Pb2Sb2Si2O9 (P21/c) / DFT (r2SCAN) / density 5.34 g cm⁻³ / cohesive energy 5.03 eV atom⁻¹
rhombohedral Tl2RhIrS4 (R-3m) / r2SCAN+rVV10 / ΔE_f -0.5 eV atom⁻¹
tetragonal V2O3F (P4/m) / r2SCAN+U / average volume per atom 13 Å³ per atom
orthorhombic Sm2VO5 (Pnma) / r2SCAN+U (remark: 4f levels left out) / theoretical minimum direct energy gap 1.72 eV